Simulation summary

formula, symmetry, functional, result, expt.
Tc6CoGe, P-6m2, DFT (r2SCAN), density 10.98 g/cm³; energy above competing phases 61 meV/atom; cohesive energy 5.77 eV/atom; states at Fermi level 0.73 per eV per atom, -
ThZrBr8, C2, r2SCAN+rVV10, density 4.64 g/cm³; energy above competing phases 56 meV/atom; cohesive energy 4.15 eV/atom, -
K2SCl6, Fm-3m, DFT (r2SCAN), density 2.31 g/cm³; energy above competing phases -23 meV/atom; cohesive energy 2.54 eV/atom, -
Cs2Zn(N3)4, I-42m, DFT (r2SCAN), density 2.57 g/cm³; cohesive energy 3.94 eV/atom, -
Sr2MgO2F2, I4/mmm, DFT (r2SCAN), density 4.65 g/cm³; energy above competing phases 121 meV/atom, -
cubic Laves phase CaIr2, -, DFT (r2SCAN), density 13.21 g/cm³; energy above competing phases 21 meV/atom; cohesive energy 5.97 eV/atom; states at Fermi level 0.61 per eV per atom, -
LiAgTe2, Pnma, r2SCAN+rVV10, density 5.95 g/cm³; energy above competing phases 35 meV/atom; cohesive energy 2.89 eV/atom, -
HAsO2, P21, r2SCAN+D4, density 3.63 g/cm³; energy above competing phases 12 meV/atom, -
ReCo2Al3Ge2, P-1, DFT (r2SCAN), density 7.95 g/cm³; cohesive energy 4.67 eV/atom; states at Fermi level 0.279 per eV per atom, -
Li2PdAu, I-4m2, DFT (r2SCAN), density 8.94 g/cm³; energy above competing phases 39 meV/atom; cohesive energy 3.12 eV/atom; states at Fermi level 0.24 per eV per atom, -
Li2HgO2, I4/mmm, r2SCAN+D4, density 7.18 g/cm³; energy above competing phases 112 meV/atom, -
HfTiSi, I4/mmm, DFT (r2SCAN), density 8.19 g/cm³; energy above competing phases 23 meV/atom; cohesive energy 6.01 eV/atom; states at Fermi level 0.50 per eV per atom, -
Li7F, P4/nmm, r2SCAN+rVV10, density 0.82 g/cm³; cohesive energy 2.28 eV/atom; states at Fermi level 0.348 per eV per atom, -
K2ThO3, C2/c, DFT (r2SCAN), density 5.33 g/cm³; energy above competing phases -85 meV/atom; cohesive energy 5.51 eV/atom, "density = 5.4 g/cm³ (monoclinic, Li2TiO3 type, experimental density)"
NbO2(ClO2), P21, DFT (PBEsol), density 3.62 g/cm³, -
La2ZnSi3O10, P-1, DFT (r2SCAN), density 5.22 g/cm³; energy above competing phases 92 meV/atom; cohesive energy 6.32 eV/atom, -
PdV2O6, P2/m, DFT (r2SCAN), density 3.64 g/cm³; energy above competing phases 52 meV/atom; cohesive energy 5.39 eV/atom, -
K2Pb2Te3, R3, DFT (r2SCAN), density 5.35 g/cm³; cohesive energy 2.83 eV/atom, -
CaZnGa, P63/mmc, DFT (PBEsol), density 4.73 g/cm³; states at Fermi level 0.40 per eV per atom, -
α-Si3N4, P31c, DFT (r2SCAN), density 3.19 g/cm³; energy above competing phases -497 meV/atom; cohesive energy 6.02 eV/atom, "density = 3.184 g/cm³ (α, calculated from lattice constants), cohesive energy = 3993.2 kJ/mol (α)"
orthorhombic ZnSiN2, Pna21, DFT (r2SCAN), density 4.91 g/cm³; energy above competing phases -206 meV/atom; cohesive energy 4.90 eV/atom, -
LiSrAs, P-6m2, DFT (r2SCAN), density 3.89 g/cm³; energy above competing phases 90 meV/atom; cohesive energy 3.20 eV/atom, -
RbPtTl4Te2, P4/mmm, r2SCAN+rVV10, density 8.67 g/cm³; energy above competing phases 82 meV/atom; cohesive energy 3.05 eV/atom; states at Fermi level 0.27 per eV per atom, -
ZnBe3Te4, P-4m2, DFT (r2SCAN), density 5.20 g/cm³; energy above competing phases 15 meV/atom; cohesive energy 3.22 eV/atom, -
KPo, P63/mmc, DFT (PBE), density 4.42 g/cm³; cohesive energy 2.35 eV/atom; states at Fermi level 0.72 per eV per atom, -
NaNbN2, Pna21, DFT (r2SCAN), density 3.85 g/cm³; energy above competing phases -146 meV/atom; cohesive energy 5.27 eV/atom, -
CaSnF6, R-3, DFT (r2SCAN), density 3.32 g/cm³; energy above competing phases -90 meV/atom; cohesive energy 4.65 eV/atom, -
SrZnSb2, P4/nmm, r2SCAN+rVV10, density 6.00 g/cm³; energy above competing phases -10 meV/atom; cohesive energy 2.99 eV/atom; states at Fermi level 0.13 per eV per atom, -
NaSbS2, Cc, r2SCAN+rVV10, density 3.54 g/cm³; energy above competing phases 18 meV/atom; cohesive energy 3.31 eV/atom, "NaSbS2 (β, NaCl type, high-temperature modification, Fm-3m): density = 3.54 g/cm³ (directly measured, not X-ray density)"
BaIn2, P63/mmc, DFT (r2SCAN), density 6.12 g/cm³; energy above competing phases 18 meV/atom; cohesive energy 2.92 eV/atom; states at Fermi level 0.04 per eV per atom, -
ScTeCl, C2/m, r2SCAN+rVV10, density 3.96 g/cm³; energy above competing phases 58 meV/atom; cohesive energy 4.53 eV/atom, -
Na3PoTe2, Cmcm, r2SCAN+rVV10, density 4.53 g/cm³; energy above competing phases 73 meV/atom; cohesive energy 2.57 eV/atom; states at Fermi level 0.44 per eV per atom, -